First-principles data

Formula  Symmetry  Method  Remark  Result
ordered W0.25Mo0.75S2  P-6m2, no. 187  r2SCAN+rVV10 and r2SCAN  signs depend on the cell's orientation  piezoelectric stress coefficient (e22) 0.04 C/m²
Co-åkermanite (CoCa2Si2O7)  -  r2SCAN+U and HSE06  signs depend on the cell's orientation  piezoelectric stress coefficient (e14) 0.17 C/m²; piezoelectric stress coefficient (e36) -0.11 C/m²
Tb4Na5Si4O16F  I-4, no. 82  r2SCAN  signs depend on the cell's orientation  piezoelectric stress coefficient (e14) -0.06 C/m²; piezoelectric stress coefficient (e15) -0.01 C/m²; piezoelectric stress coefficient (e31) -0.26 C/m²; piezoelectric stress coefficient (e36) -0.17 C/m²
Al4CdAs4S  R3m, no. 160  r2SCAN  signs depend on the cell's orientation  piezoelectric stress coefficient (e15) 0.03 C/m²; piezoelectric stress coefficient (e22) 0.01 C/m²; piezoelectric stress coefficient (e31) -0.02 C/m²; piezoelectric stress coefficient (e33) -0.12 C/m²